compound, symmetry, functional, formation energy [eV per atom]
Rb2CdZrO4, "I-4, no. 82", HSE, -2.10